When wurtzite silicon carbide is calculated with DFT (PBEsol), the electron effective mass m* is 0.35 m0. In experiments on SiC (alpha, wurtzite, P63mc), the electron mass is 0.6 m_e (300 K).
We ran AM05 on wurtzite aluminum antimonide (space group P6$_3$mc, #186) (+1% biaxial strain in the (11-20) plane, other dimensions held) and found that its electron effective mass m* is 0.15 m0. In experiments on unstrained AlSb (F-43m), the electron mass is 0.39 m_e (300 K).
When nickel thiophosphate (NiPS$_3$) (space group C2/m, #12) (+0.5% biaxial strain in the (001) plane) is calculated with r2SCAN+rVV10 (remark: doubtful), the electron effective mass m* is 1.77 m0.
When YAlN$_2$ (space group P4/mmm, #123) is calculated with DFT (PBEsol), the electron effective mass m* is 0.10 m0.
When GaBP2 (space group R3m) is calculated with r2SCAN+D3(BJ), the electron effective mass m* is 0.31 m0.
When In$_2$SiF$_6$ (space group Fm$\bar{3}$m, #225) is calculated with DFT (PBEsol), the electron effective mass m* is 0.51 m0.
We ran DFT (LDA) on In2Ga3Sc3N8 (space group Pm) and found that its electron effective mass m* is 0.21 m0.
We ran DFT (PBEsol) on AuScO$_2$ (space group P6$_3$/mmc, #194) (+3% biaxial strain in the (0001) plane) (remark: doubtful) and found that its electron effective mass m* is 0.57 m0.
We ran optB88-vdW on ZnSiSe$_3$ (space group Cm, #8) (at 1.5 GPa) (remark: doubtful) and found that its electron effective mass m* is 1.01 m0.
When InSb$_3$S$_6$ (space group R3m, #160) is calculated with DFT (LDA) (remark: doubtful: the gap is so narrow that the bands may be inverted), the electron effective mass m* is 0.33 m0.
We ran GLLB-SC on Ge2N2O (space group Imm2) (+3% uniaxial strain along [010], other dimensions held) and found that its electron effective mass m* is 0.33 m0.
We ran r2SCAN+rVV10 on 1T-hafnium diselenide (+0.5% biaxial strain in the (0001) plane) and found that its electron effective mass m* is 0.51 m0.